1. polar orthorhombic HfO$_{2}$ with Ti substituting for 6.25% of the cations, ε$_{xx}$ = ε$_{yy}$ = 0% referred to the polar phase's (111) plane, this phase's own lowest-energy orientation, one SQS realization, Hf$_{30}$Ti$_{2}$O$_{64}$: PBEsol (remark: not checked against measurements) minimum pseudocubic lattice parameter 4.996 Å, b$_{pc}$ (a$_{pc}$ ≤ b$_{pc}$ ≤ c$_{pc}$) 5.025 Å, largest of the three pseudocubic cell lengths 5.221 Å
2. dual cation-doped m-Hf$_{0.5}$Zr$_{0.5}$O$_{2}$ (P21/c) with Y on 6.25% and Ce on 3.12% of cation sites and charge-compensating vacancies on 1.56% of O sites, fully relaxed, single Zr$_{15}$Hf$_{14}$Y$_{2}$CeO$_{63}$ SQS: r2SCAN+rVV10 minimum pseudocubic lattice parameter 5.160 Å, b$_{pc}$ (a$_{pc}$ ≤ b$_{pc}$ ≤ c$_{pc}$) 5.220 Å, largest of the three pseudocubic cell lengths 5.317 Å
3. tetragonal (P42/nmc) ZrO2 with La on 6.25% of the cation sites and compensating vacancies on 1.56% of the O sites, stress-free, one quasi-random Zr30La2O63 cell: r2SCAN+rVV10 (remark: not checked against measurements) minimum pseudocubic lattice parameter 5.120 Å, b$_{pc}$ (a$_{pc}$ ≤ b$_{pc}$ ≤ c$_{pc}$) 5.122 Å, largest of the three pseudocubic cell lengths 5.221 Å
4. Ge-doped tetragonal ZrO$_{2}$ (P42/nmc) with 6.25% of the cation sites substituted, ε$_{xx}$ = ε$_{yy}$ = +3% referred to the polar phase's (111) plane, this phase's own lowest-energy orientation, one SQS realization, Zr$_{30}$Ge$_{2}$O$_{64}$: r²SCAN (remark: not checked against measurements; the tetragonal cell is distorted, and is tetragonal only on average) minimum pseudocubic lattice parameter 5.117 Å, b$_{pc}$ (a$_{pc}$ ≤ b$_{pc}$ ≤ c$_{pc}$) 5.158 Å, largest of the three pseudocubic cell lengths 5.290 Å